Compound & Symmetry & Theory & Result \\
\hline
CuNbO3 & P21/c & r²SCAN & hole effective mass along [010] 1.8 mₑ; hole effective mass m_h* at 31° from [100] 3.6 mₑ; m* of holes at 31° from the normal to (001) 9.6 mₑ \\
PH4I & No. 129 & r2SCAN+rVV10 & ab-plane hole mass 1.9 mₑ; hole effective mass along [001] 1.8 mₑ \\
C5H4O4N2 & No. 4 & r2SCAN+rVV10 & hole effective mass along a direction 4° from [10−1] 3.0 mₑ; hole effective mass along [010] 8.9 mₑ; m_h* (26° from a*) 17 mₑ \\
SmHP4O12 & No. 2 & r²SCAN & hole effective mass along a direction 10° from [1−1−1] 9.5 mₑ; m_h* (14° from a*) 23 mₑ \\
baddeleyite-type TaON & - & r²SCAN & m* of holes at 7° from the normal to (001) 0.81 mₑ; hole effective mass m_h* at 7° from [100] 1.8 mₑ; hole effective mass along [010] 3.9 mₑ \\
Ba3CaTiWO9 & No. 186 & r²SCAN & ab-plane hole mass 2.5 mₑ; hole effective mass along [001] 6.6 mₑ \\
Re2Sb4O13 & No. 2 & r2SCAN+rVV10 & effective hole mass along a direction 12 degrees from the crystallographic b axis 1.4 mₑ; hole effective mass along a direction 14° from [101] 3.4 mₑ; hole effective mass along a direction 10° from [10−1] 5.3 mₑ \\
PbNp2O8 & No. 12 & r²SCAN & m* of holes at 6° from the normal to (001) 1.3 mₑ; hole effective mass m_h* at 6° from [100] 2.5 mₑ; hole effective mass along [010] 3.1 mₑ \\
LiAgC2 & No. 187 & r²SCAN & ab-plane hole mass 1.3 mₑ; hole effective mass along [001] 1.4 mₑ \\
ScGaI4 & No. 12 & r2SCAN+rVV10 & effective mass of holes at 7° to the c-axis 0.26 mₑ; hole effective mass along [010] 0.51 mₑ; m_h* (7° from a*) 1.2 mₑ \\
SrGaGeH & No. 156 & r²SCAN & ab-plane hole mass 0.32 mₑ; hole effective mass along [001] 0.90 mₑ \\
La4Mn3TiO12 & No. 2 & r2SCAN+U & effective mass of holes at 4° to the c-axis 0.73 mₑ; hole effective mass along a direction 21° from [110] 2.1 mₑ; hole effective mass along a direction 22° from [1−10] 2.6 mₑ \\
GaF3 & No. 62 & r²SCAN & hole effective mass along [010] 9.2 mₑ; m_h* along a 9.4 mₑ; hole effective mass along [001] 13 mₑ \\
AgMn6(P3O10)(P2O7)2 & No. 11 & r2SCAN+U & m* of holes at 5° from the normal to (001) 1.5 mₑ; hole effective mass m_h* at 5° from [100] 5.7 mₑ \\
AgCu3O4 & P42/m & r²SCAN & ab-plane hole mass 6.1 mₑ; hole effective mass along [001] 1.7 mₑ \\
Pb2SiSe4 & No. 14 & r2SCAN+rVV10 & hole effective mass m_h* at 8° from [100] 0.59 mₑ; m* of holes at 8° from the normal to (001) 1.3 mₑ; hole effective mass along [010] 2.2 mₑ \\